DFT results

compound; case; theory; remark; result
amorphous InGaZnO4; "O atom (bonded to 2 In and 1 Ga; 3.40 Å from the defect) at an O vacancy holding one H (charge +1; as H on metal; the missing O was bonded to 1 In, 1 Ga and 1 Zn; nearest metals Ga at 1.8 Å, Zn at 2.1 Å, In at 2.4 Å, Zn at 3.0 Å and Ga at 3.5 Å)"; DFT-r2SCAN; "not checked against measurements; a learned potential made the glass; includes a lasting rearrangement of the glass; without the cell's charged background, about 0.2 eV higher per unit of positive charge; with the core hole its sign may differ"; "initial-state O 1s core-level binding energy shift relative to the O average in the defect-free film 0.45 eV; initial-state ΔBE(O 1s) vs. the same atom without the defect 0.20 eV"
AlMe2Cl adsorbed on bare Ge(111), with adatoms and rest atoms (2×2); coverage 0.60 per nm², intact; ωB97M-V//r2SCAN+rVV10; the same calculation in r2SCAN+rVV10 missed its lab check; adsorption energy with respect to 1/2 (AlMe2Cl)2(g) -0.48 eV
2-atom Mg cluster on H-passivated Si(111) with one H per surface Si atom; lowest form found, unreacted with the surface; HSE06+D3(BJ)//r2SCAN+rVV10; the same calculation in r2SCAN+rVV10 missed its lab check; "cluster binding energy per atom vs. separated adatoms on the surface (positive = bound) 0.12 eV; detachment energy of one atom to an isolated adatom 0.25 eV; E_bind per atom, free-atom reference (positive = stable) 0.42 eV"
non-crystalline In–Ga–Zn oxide with [In]:[Ga]:[Zn] = 4:1:1; "In atom (bonded to 6 O; 2.38 Å from the defect) at interstitial H (charge -1; as a hydroxyl; nearest metals In at 2.4 Å, In at 2.5 Å, In at 2.8 Å, In at 2.9 Å and In at 2.9 Å)"; LAK on r2SCAN geometries; "such values missed their lab check, which had only other elements; a learned potential made the glass; it may ionize in a larger cell; metals trap two of the electrons, and in HSE06 such forms are almost never as stable as charge +1; includes a lasting rearrangement of the glass"; indium-115 quadrupolar coupling C_Q 115 MHz